At the HSE06 on r2SCAN geometries level, a Ga atom (neighbours O at 1.82, 1.88 and 1.91 Å; nearest metal Zn at 2.89 Å; 4.85 Å from the defect) with the most spin in its sphere at an O vacancy (charge +1; the missing O was bonded to 2 Ga and 1 Zn; nearest metals Ga at 1.9 Å, Zn at 2.3 Å, Ga at 2.4 Å, Zn at 3.1 Å and Ga at 3.5 Å) in amorphous In-Ga-Zn oxide (In:Ga:Zn = 1:1:2) (remark: a learned potential made the glass; this form is never the stable one in HSE06) shows a s-like net spin within the atom's PAW radius of 0.106 electrons, a p component of the local spin magnetization in the PAW sphere of 0.094 electrons and a d-orbital spin population in the atom's PAW sphere of 0.014 electrons.
According to DFT (r2SCAN), a Ga atom (neighbours O at 1.83, 1.85, 1.88 and 1.93 Å; nearest metal Zn at 2.92 Å; 3.78 Å from the defect) at an O vacancy (charge +1; the missing O was bonded to 3 Ga; nearest metals Ga at 1.6 Å, Ga at 2.1 Å, Ga at 2.2 Å, Ga at 3.1 Å and Zn at 3.3 Å) in amorphous Ga-Zn oxide (Ga:Zn = 2:1) (remark: a learned potential made the glass; this form is never the stable one in HSE06) has a s-like net spin within the atom's PAW radius of 0.003 electrons, a p component of the local spin magnetization in the PAW sphere of 0.004 electrons and a d-orbital spin population in the atom's PAW sphere of 0.001 electrons.
According to HSE06 on r2SCAN geometries, an H atom (neighbours In at 1.79 Å (which has 5 O), In at 1.98 Å (5 O); nearest O at 2.47 and 2.52 Å) at an O vacancy with one H 3.8 Å away (charge 0; as H on metal; the missing O was bonded to 2 In and 1 Zn; the metals nearest to the vacant site are Zn at 1.6 Å, Ga at 1.8 Å, Zn at 2.2 Å, Zn at 3.1 Å and In at 3.1 Å) in amorphous In-Ga-Zn-O (In:Ga:Zn = 2:1:2) (remark: a learned potential made the glass; this form is never the stable one in HSE06) has a s-like net spin within the atom's PAW radius of 0.002 electrons.
According to DFT (r2SCAN), an In atom (neighbours O at 2.01, 2.06 and 2.08 Å; nearest metal In at 2.99 Å; 2.94 Å from the defect) with the most spin in its sphere at an O vacancy holding one H (charge 0; as H on metal; the missing O was bonded to 3 In; nearest metals In at 2.1 Å, In at 2.2 Å, In at 2.8 Å, In at 2.9 Å and In at 3.5 Å) in a-InZnO (In:Zn = 2:1) (remark: a learned potential made the glass; the structure isn't a minimum in HSE06; this form is never the stable one in HSE06) has a s-like net spin within the atom's PAW radius of 0.059 electrons, a p component of the local spin magnetization in the PAW sphere of 0.069 electrons and a d-orbital spin population in the atom's PAW sphere of 0.010 electrons.